DFT results

AgGaTe2 [P-4m2] | HSE06+SOC | Seebeck coefficient at zero doping and 300 K with 1/τ(E) ∝ DOS(E): -497 uV/K | Seebeck coefficient at zero doping and 600 K with 1/τ(E) ∝ DOS(E): -275 uV/K | Seebeck coefficient at zero doping and 900 K with 1/τ(E) ∝ DOS(E): -191 uV/K
trigonal erbium trihydride | r2SCAN+SOC (remark: The undoped crystal's own electrons and holes change the coefficient by 10 μV/K or more up to 10¹⁹ per cm³ at 300 K, up to 10²⁰ at 600 K and up to 10²⁰ at 900 K, and the second set's often at heavier doping and lower temperature too. Those values hang on the gap, and on giving electrons and holes the same relaxation time. r2SCAN can close a real gap. In the DFT code and without spin-orbit coupling, HSE06 gives these bands a gap of 0.15 eV) | Seebeck coefficient at zero doping and 300 K with 1/τ(E) ∝ DOS(E): 29 uV/K | Seebeck coefficient at zero doping and 600 K with 1/τ(E) ∝ DOS(E): 31 uV/K | Seebeck coefficient at zero doping and 900 K with 1/τ(E) ∝ DOS(E): 30 uV/K
AuYBaSe3 [Cmcm] | HSE06+SOC | Seebeck coefficient at zero doping and 900 K with 1/τ(E) ∝ DOS(E): 244 uV/K
ZrCuKS3 [Cmcm] | r2SCAN+SOC (remark: The undoped crystal's own electrons and holes change the coefficient by 10 μV/K or more up to 10¹⁹ per cm³ at 900 K, and the second set's often at heavier doping and lower temperature too. Those values hang on the gap, and on giving electrons and holes the same relaxation time. r2SCAN usually makes a gap too narrow. HSE06 gives these bands a gap of 1.49 eV) | Seebeck coefficient at zero doping and 600 K with 1/τ(E) ∝ DOS(E): 443 uV/K | Seebeck coefficient at zero doping and 900 K with 1/τ(E) ∝ DOS(E): 259 uV/K
Sn2ZnMgAs4 [I-4] | r2SCAN+SOC (remark: The undoped crystal's own electrons and holes change the coefficient by 10 μV/K or more up to 10¹⁹ per cm³ at 900 K, and the second set's often at heavier doping and lower temperature too. Those values hang on the gap, and on giving electrons and holes the same relaxation time. r2SCAN usually makes a gap too narrow. HSE06 gives these bands a gap of 0.93 eV) | Seebeck coefficient at zero doping and 300 K with 1/τ(E) ∝ DOS(E): -944 uV/K | Seebeck coefficient at zero doping and 600 K with 1/τ(E) ∝ DOS(E): -456 uV/K | Seebeck coefficient at zero doping and 900 K with 1/τ(E) ∝ DOS(E): -294 uV/K
CdSe [R3m] | HSE06+SOC | Seebeck coefficient at zero doping and 900 K with 1/τ(E) ∝ DOS(E): -797 uV/K
monoclinic cobalt diantimonide | r2SCAN+SOC (remark: The undoped crystal's own electrons and holes change the coefficient by 10 μV/K or more up to 10²⁰ per cm³ at 300 K, up to 10²⁰ at 600 K and up to 10²¹ at 900 K, and the second set's often at heavier doping and lower temperature too. Those values, of which some even have their sign reversed, hang on the overlap, and on giving electrons and holes the same relaxation time. HSE06 gives these bands no gap) | Seebeck coefficient at zero doping and 300 K with 1/τ(E) ∝ DOS(E): 56 uV/K | Seebeck coefficient at zero doping and 600 K with 1/τ(E) ∝ DOS(E): 58 uV/K | Seebeck coefficient at zero doping and 900 K with 1/τ(E) ∝ DOS(E): 40 uV/K
CuBiLa2S5 [Pnma] | HSE06+SOC | Seebeck coefficient at zero doping and 900 K with 1/τ(E) ∝ DOS(E): 104 uV/K
copper diphosphide (CuP2) [P2_1/c] | r2SCAN+SOC (remark: The undoped crystal's own electrons and holes change the coefficient by 10 μV/K or more up to 10¹⁸ per cm³ at 900 K, and the second set's often at heavier doping and lower temperature too. Those values hang on the gap, and on giving electrons and holes the same relaxation time. r2SCAN usually makes a gap too narrow. HSE06 gives these bands a gap of 1.52 eV) | Seebeck coefficient at zero doping and 600 K with 1/τ(E) ∝ DOS(E): -166 uV/K | Seebeck coefficient at zero doping and 900 K with 1/τ(E) ∝ DOS(E): -108 uV/K
ordered Mg0.5Hg0.5Se [R3m] | r2SCAN+SOC (remark: The undoped crystal's own electrons and holes change the coefficient by 10 μV/K or more up to 10¹⁸ per cm³ at 600 K and up to 10¹⁹ at 900 K, and the second set's often at heavier doping and lower temperature too. Those values, of which some even have their sign reversed, hang on the gap, and on giving electrons and holes the same relaxation time. r2SCAN usually makes a gap too narrow. HSE06 gives these bands a gap of 1.00 eV) | Seebeck coefficient at zero doping and 300 K with 1/τ(E) ∝ DOS(E): -974 uV/K | Seebeck coefficient at zero doping and 600 K with 1/τ(E) ∝ DOS(E): -476 uV/K | Seebeck coefficient at zero doping and 900 K with 1/τ(E) ∝ DOS(E): -307 uV/K
Ga2GeTe [I-42d] | HSE06+SOC | Seebeck coefficient at zero doping and 600 K with 1/τ(E) ∝ DOS(E): -800 uV/K | Seebeck coefficient at zero doping and 900 K with 1/τ(E) ∝ DOS(E): -503 uV/K
RbAuSe2O8 [C2/m] | r2SCAN+SOC (remark: The holes are so heavy that they may hop rather than move in bands, which the calculation assumes) | Seebeck coefficient at zero doping and 900 K with 1/τ(E) ∝ DOS(E): -908 uV/K
Y2LaN3 [C2/m] | HSE06+SOC | Seebeck coefficient at zero doping and 600 K with 1/τ(E) ∝ DOS(E): -770 uV/K | Seebeck coefficient at zero doping and 900 K with 1/τ(E) ∝ DOS(E): -573 uV/K
Mg3Ta6O11 [P-3m1] | HSE06+SOC | Seebeck coefficient at zero doping and 600 K with 1/τ(E) ∝ DOS(E): 194 uV/K | Seebeck coefficient at zero doping and 900 K with 1/τ(E) ∝ DOS(E): -19 uV/K
ZnSr2P2 [Cmc2_1] | r2SCAN+SOC | Seebeck coefficient at zero doping and 600 K with 1/τ(E) ∝ DOS(E): -240 uV/K | Seebeck coefficient at zero doping and 900 K with 1/τ(E) ∝ DOS(E): -232 uV/K
La2S3 [Pnma] | r2SCAN+SOC (remark: The undoped crystal's own electrons and holes change the coefficient by 10 μV/K or more up to 10¹⁸ per cm³ at 900 K, and the second set's often at heavier doping and lower temperature too. Those values hang on the gap, and on giving electrons and holes the same relaxation time. r2SCAN usually makes a gap too narrow. HSE06 gives these bands a gap of 1.68 eV) | Seebeck coefficient at zero doping and 900 K with 1/τ(E) ∝ DOS(E): -722 uV/K